formula  symmetry  system  theory  remark  result
Ca2CuFeO3S  -  (100)-oriented slab, ~8 Å thick, outermost Fe replaced by Co  PBEsol  -  average nearest-neighbor distance 2.066 Å; z_max − z_min of the atomic positions 6.226 Å; shortest interatomic distance between a substituted site and the remainder of the film 1.852 Å
Rh3NiZn4  P4/mmm  -  PBEsol  -  density of states within about 0.4 eV of the Fermi energy 0.643 states/eV per atom
ordered In0.125Ga0.625Al0.25Sb  P1  neutral native gallium interstitial (Ga_{i}), 32-atom supercell, referenced to the pure elements  SOGGA  doubtful: it includes the strain energy of another functional's geometry  defect formation enthalpy ΔHf 0.90 eV
Sc2VRh5B2  P4/mbm  -  LDA  -  density of states within about 0.4 eV of the Fermi energy 0.626 states/eV per atom; near-EF spin polarization 31.27 %; maximum local spin moment 0.908 μ_B